Simulation summary

In the lab, bulk SnSe2 (CdI2 type, P-3m1) shows a smallest direct gap of 1.62 eV (single crystal, 300 K, forbidden direct transitions, optical absorption edge). PBE predicts that the (110) stannic selenide surface in I-42d (slab thickness = 13.4 Å) has a theoretical smallest direct gap of 1.170 eV.
RPBE predicts that the (11-20) ordered Hg<sub>0.5</sub>Zn<sub>0.5</sub>Te surface in R3m (slab thickness = 8.9 Å) has a surface energy of 0.15 J/m².
LDA gives the (100) YVAl<sub>6</sub> surface in I4mm (slab thickness = 6.0 Å) (remark: doubtful: it includes the strain energy of another functional's geometry) a surface energy of 1.59 J/m².
PBEsol gives substitutional Co on the Pd site in PtPdSi in I-4m2 (site fraction 1/8) a lattice constant a of 3.987 Å, a lattice constant c of 5.637 Å, a mean distance from the doped site to its 4 nearest neighbours of 2.357 Å and a change in volume per atom of -1.464 %.
r2SCAN predicts that PbSbAsO6 in P312 (remark: doubtful: it includes the strain energy of another functional's geometry) has a formation energy of -1.45 eV per atom.
PBEsol predicts that the (010) GaAlSe<sub>3</sub> surface in Cm (slab thickness = 5.7 Å) has a surface energy of 0.23 J/m².
PBE0@PBE gives a two-dimensional crystal of aluminium monoselenide in C2/m (number of layers: 1) an ionization energy of 5.87 eV.
PBE predicts that BaSrHf2O6 in Cmmm has a shear modulus (Hill average) of 97.43 GPa, a Young's modulus (Hill average) of 241.4 GPa, a highest zone-centre vibration of the computed cell of 774.6 cm⁻¹, a Poisson's ratio (Hill average) of 0.239, a longitudinal speed of sound in a polycrystal of 6.029 km/s and a transverse speed of sound in a polycrystal of 3.531 km/s.
PBEsol predicts that substitutional P on the S site in Mg<sub>6</sub>O<sub>4</sub>SeS in P-3m1 (site fraction 1/4) has a density of states within about 0.4 eV of the Fermi level of 0.083 states/eV per atom.
MACE-MPA-0 (machine-learned potential) gives MnCoSb<sub>4</sub> in P2/m a bulk modulus of 57 GPa.
PBEsol gives Pt substituting for Cu in θ-CuGa2 in P4/mmm (under -0.75% of biaxial strain in the (001) plane, 12.5% Pt) a lattice constant a of 2.788 Å, a lattice constant c of 5.833 Å, a mean distance from the doped site to its 12 nearest neighbours of 2.684 Å and a change in volume per atom of 0.788 %.
r2SCAN predicts that a sheet of B2PN has a mean in-plane Young's modulus of the sheet of 184.9 N/m.
PBEsol predicts that substitutional In on the Hg site in CdHgZn<sub>2</sub>Se<sub>2</sub>S<sub>2</sub> in Pm (site fraction 1/4) has a substitution energy of -0.06 eV.
HSE06 predicts that the (10-11) elemental silicon-XII surface (hydrogen-terminated film, 19.8 Å thick) has an electron affinity of 3.84 eV.
r2SCAN predicts that BaSrHfSnO<sub>6</sub> in P2/m has a volume of 13.9 Å³ per atom.
Experiment gives Sn (I41/amd) a work function of 4.3 eV (clean surface). r2SCAN+rVV10 gives the (001) surface of beta-Sn in I41/amd (4.0 Å film) (remark: doubtful) a work function of 4.70 eV.